Simulation summary

- the gas-phase dissociation GaH(NMe2)2⁻ → Ga(NMe2)2 + H⁻: ωB97M-V//ωB97X-D3(BJ) (remark: not checked against measurements; the ion is at best metastable) fragmentation energy at 0 K 2.70 eV
- perovskite-phase SrTiO3 with Hf occupying 5 of the Ti sites in 8 formula units, P1, one SQS, σij = 0: PBEsol (remark: not checked against measurements) lowest zone-centre optical mode frequency (40-atom cell, LO–TO splitting neglected) 51 cm-1, highest optical phonon frequency at q = 0 (40-atom cell, no non-analytical correction) 829 cm-1
- 4H-SiC (P63mc) doped with aluminum to 1.0×10²¹ cm⁻³ (2.08% of the silicon sites), periodic neutral impurity centers of 3m symmetry, hexagonal site with a first shell of 4 C, pristine r2SCAN lattice vectors, non-SOC calculation: TASK on r²SCAN geometries (remark: not checked against measurements; another form is close in energy, and other methods may prefer it) Fermi level penetration into the valence band (rigid bands of the pure host, same hole density) 0.168 eV, density of states at the Fermi energy for a rigid-band model of the pristine host with equal hole density 9e+21 per eV per cm³
- clean Mo(110), ordered monolayer of the carboxylic acid C9H18O2 (R-COOH → RCOO* + ½ H2, R = octyl), surface density 4.09 molecules per nm², 2 in each cell: optB88-vdW on rev-vdW-DF2 geometries (remark: not checked against measurements; noisy by about 0.05 eV) work function of the bare surface 4.85 eV
- hydroxylated α-Al2O3(0001) (15.3 bridging OH/nm²), O atom (in C2H7OSi; bonded to H and Si; accepting an H bond from O, donating an H bond to O) of the adsorbed product of the step O-SiMe2(NMe2)* + H2O → O-SiMe2(OH)* + HNMe2 (earlier: SiMe2(NMe2)2 binds at O-H and loses NMe2 as HNMe2), surface coverage 0.73 nm⁻²: r²SCAN ΔSCF on r²SCAN+rVV10 geometries (remark: its lab check passed, but had no case like this; the product may have lower forms) EB(O 1s) (adsorbate-free surface E_vac = 0, calibrated to one experimental line) 536.11 eV, O 1s chemical shift referenced to the substrate's own O 1s line 1.87 eV, O 1s CLS in the initial-state approximation, relative to the substrate peak 1.02 eV, final-state contribution to the O 1s core-level shift relative to the substrate peak 0.85 eV
- interstitial O in amorphous In-Ga-Zn-O with an In:Ga:Zn atomic ratio of 4:1:1, at a site where it rests at charge 0 as a peroxide ion, with O bonded to Ga at 1.89 Å, In at 2.26 Å, and O bonded to Zn at 1.98 Å, In at 2.21 Å, Ga at 2.21 Å, Fermi level at the conduction band minimum, against ½O2: r2SCAN (remark: a learned potential made the glass; not checked against measurements, and a related check on crystals missed; one site in one model; includes a lasting rearrangement of the glass) energy of formation for charge state -2 -0.70 eV
- O-covered hcp Ru(0001), 14.8 O atoms nm⁻², random deposition followed by annealing, mean value from 2 model surfaces, 101 Å² per periodic surface cell: r2SCAN d(Ru–O), mean over bonds between added atoms and substrate 1.97 Å
- cubic Ge (Fd-3m), interstitial lithium atom at a 30° Shockley partial dislocation, Burgers vector 1/6⟨112⟩, line along ⟨110⟩, glide plane (111), core structure: glide set, with its core atoms paired along the line, one defect per 16.1 Å of line: HSE06 on r²SCAN geometries (remark: not checked against measurements; an electronic state is unsure) lowest-formation-energy charge state in the dislocation core, EF at midgap 1 e, most stable charge state in the bulk with the Fermi level at mid-gap 1 e
- amorphous InGaZnO4 of low density (5.53 g/cm³), 11 O atoms (those within 4 Å of the defect) at an O vacancy (charge +2; the missing O was bonded to 2 In, 1 Ga and 1 Zn; nearest metals Ga at 2.0 Å, Zn at 2.0 Å, In at 2.2 Å, In at 2.7 Å and In at 2.8 Å): r2SCAN (remark: not checked against measurements; a learned potential made the glass; without the cell's charged background, about 0.2 eV higher per unit of positive charge) average initial-state O 1s BE shift vs. the same atoms in the defect-free cell 0.34 eV
- gas-phase reaction TePhCl → TeCl + Ph: ωB97M-V//PBE0-D3(BJ) (remark: not checked against measurements; spin-orbit coupling is treated only roughly) BDE_298 260.8 kJ/mol, Gibbs free energy of reaction at 298 K and 1 bar 214 kJ/mol, Gibbs free energy of reaction at 500 K and 1 bar 180 kJ/mol, Gibbs free energy of reaction at 700 K and 1 bar 147 kJ/mol
- S-for-Si substitution at the NiSi2(111)/3C-SiC(111) coincidence-lattice interface with Si/Si terminations, substituting on the most open Si site, one solute atom per 1.13 nm², matched at 9:13 surface cells, rotated by 13.9°, SiC strained by 2.9% and 2.9%: r2SCAN (remark: not checked against measurements; an idealized interface, with no sites tried inside the SiC) ΔE_seg from a substitutional site in bulk NiSi2 (negative = attractive) -1.28 eV
- gas-phase abstraction SiH(N(CH3)2)3 + H → Si(N(CH3)2)3 + H2: ωB97X-D3(BJ) entropy of activation at 298 K and 1 bar (doublet pathway, from separated reactants) -77.4 J/(mol K), zero-point energy correction to the activation enthalpy from separated reactants (doublet pathway) -3.1 kJ/mol
- substitutional nitrogen impurity (N_O) in amorphous In-Ga-Zn-O of composition In:Ga:Zn = 2:1:1, original O-site coordination: 1 Ga + 2 In at 1.87, 2.05 and 2.14 Å, respectively: HSE06 (remark: a learned potential made the glass; not checked against measurements, and a related check on crystals missed; one site in one model) reaction energy for filling the oxygen vacancy with ½N2 (charge state 0 → -1, Fermi level at the CBM, negative if favorable) 0.71 eV, reaction energy for filling the oxygen vacancy with ½N2 (charge state +2 → -1, Fermi level at the CBM, negative if favorable) -0.29 eV
- Te + Ta system (two neutral atoms in free space), lowest state found, referenced to the free atoms: scalar-relativistic ωB97M-V (remark: not checked against measurements; lacks spin-orbit coupling, which matters here) interaction energy at a separation of 1.1 Å 192.6 eV, interaction energy at a separation of 1.2 Å 127.7 eV, interaction energy at a separation of 1.3 Å 84.82 eV, interaction energy at a separation of 1.4 Å 56.92 eV, interaction energy at a separation of 1.5 Å 37.32 eV, interaction energy at a separation of 1.6 Å 23.99 eV
- CH2CHCC* → CHCHCC* + H* on Cu(111): rev-vdW-DF2 C–H distance in the transition state, breaking bond 1.76 Å, ν_imag of the transition state (magnitude, slab frozen) 1024 cm-1, q_ads(TS), net Bader charge -0.92 e, ΔZPE‡ (forward) -0.19 eV
- gas-phase reaction MoCl5 + B(OH)(OSiH3)2 → Mo(OB(OSiH3)2)Cl4 + HCl, second reactant: a molecular model of boron's hydroxyl; surface modeled: silica: ωB97X-D3(BJ) entropy of activation at 298 K and 1 bar (doublet pathway, from separated reactants) -188.5 J/(mol K), zero-point energy correction to the activation enthalpy from separated reactants (doublet pathway) -12.3 kJ/mol
- amorphous In-Ga-Zn oxide (In:Ga:Zn = 5:1:3), O atom (bonded to 3 In; 3.47 Å from the defect) at interstitial H (charge -1; as a hydroxyl; nearest metals Zn at 2.6 Å, In at 2.8 Å, In at 2.9 Å, In at 3.1 Å and In at 3.1 Å): HSE06 on r²SCAN geometries (remark: such values missed their lab check; a learned potential made the glass; metals trap two of the electrons, and in HSE06 such forms are almost never as stable as charge +1; includes a lasting rearrangement of the glass) ¹⁷O NMR quadrupolar coupling parameter C_Q 4.66 MHz
- pristine MgO (100) facet, Cl atom (bonded to Al, and to Mg of the surface; one of 2 alike) of intact adsorbed AlCl3, surface coverage 0.71 nm⁻²: PBEsol ΔSCF on r²SCAN+rVV10 geometries (remark: its lab check passed, but had no case like this) EB(Cl 2p3/2) (adsorbate-free surface E_vac = 0, calibrated to one experimental line) 203.86 eV
- OH-covered Cu2O(100) (5.6 bridging OH per nm²), a model for native Cu oxide, reaction CoCp(CO)2 → C7H4CoO2* + H* (by C-H scission; CoCp(CO)2 = dicarbonyl(cyclopentadienyl)cobalt), A = 1.43 nm² per cell: r²SCAN+rVV10 dTS(H–O) of the bond formed in the reaction 1.36 Å, dTS(C–Cu) of the bond formed in the reaction 1.95 Å, C–H separation at the saddle point for the bond that breaks 1.26 Å, lower bound on the imaginary frequency of the transition state 451 cm-1, zero-point vibrational energy (ZPVE) correction to the transition-state energy vs separated reactants -0.13 eV
- isolated slab with 6 metal-atom layers built from bulk P21/c Hf0.5Zr0.5O2 in the (001) orientation, interleaved Hf and Zr planes, top and bottom surfaces each with 3 H2O adsorbed per 27 Å² cell: PBEsol on r²SCAN+rVV10 geometries (remark: not checked against measurements; some molecules are loosely bound and turn easily; sensitive to the arrangement of H) magnitude of the vacuum potential step across the slab 0.21 eV
- tetragonal Os2Al3 (I4/mmm), off-center O_Os: LAK + defect scattering theory (remark: not checked against measurements; spin-orbit coupling would change it) Tr(Δρ0)/(3c) (c → 0) 54.6 μΩ cm per at.%
- 4H-SiC (P63mc), interstitial Au: DD-RSH-CAM (remark: a lower state may be missing; a charge may not be stable; the guest may have taken a host atom's site; this method missed its lab check) highest stable defect charge state 3 e
- amorphous HfO2 with 6.7 OH per 100 Å² of surface, reaction O-H* + HfCpCl3 → O-HfCl3* + CpH (HfCpCl3 = trichloro(cyclopentadienyl)hafnium) at a full inhibitor layer of (dimethylamino)trimethylsilane (bound by SiMe3(NMe2) + H* → SiC3H9* + C2H7N; 2.5 per nm²), A = 1.19 nm² per cell: ωB97M-V//r²SCAN+rVV10 (remark: not checked against measurements; one patch of a glass that a learned potential made) transition-state energy referenced to the reactants at infinite separation 0.83 eV, ETS − EIS, with the adsorbed state as initial state (IS) 1.71 eV, ΔETS = ETS(with inhibitor) − ETS(without inhibitor), best site on each surface 1.97 eV, reaction energy before product desorption, relative to the separated reactants -0.43 eV, ΔE, separated reactants → separated products -0.37 eV
- the reaction MoOCl4* + Si* → MoOCl3* + SiCl* on Mo5Si3(110): non-spin-polarized r²SCAN+rVV10//rev-vdW-DF2 in VASP (remark: the same calculation in rev-vdW-DF2 missed its lab check; these minima needn't be the lowest) Ea,fwd (from the adjacent pre-TS minimum) 0.244 eV, Ea,rev from the local minimum directly following the TS 0.438 eV